intermetallic Y3Sc3In2 (space group Pmmm, No. 47) by r²SCAN => magnetic moment 0.46 μB per atom
intermetallic Zr2Co2Zn (space group Immm, No. 71) by r²SCAN => magnetic moment 0.00 μB per atom
intermetallic Hf4Mn3Ru (space group P4/mmm, No. 123) by r²SCAN => magnetic moment 0.34 μB per atom
Sr2Ni (space group Pnma) by r2SCAN+rVV10 => magnetic moment 0.00 μB per atom